DFT results

transition-state theory on optB88-vdW//r²SCAN+rVV10 predicts that MoCl5 adsorbed on a full inhibitor layer of (dimethylamino)trimethylsilane (bound by SiMe3(NMe2) + H* → SiC3H9* + C2H7N; 2.8 per nm²), less one molecule per cell, on amorphous SiO2 with 4.1×10¹⁴ OH/cm² (cell footprint 1.45 nm², gas pressure set to 10 Pa) (remark: not checked against measurements; one patch of a glass that a learned potential made; the slab has a lower form; with estimated vibrations) has a log10(equilibrium coverage) of the molecularly adsorbed species at 400 °C, as a fraction of sites and with reactions neglected of -7.1.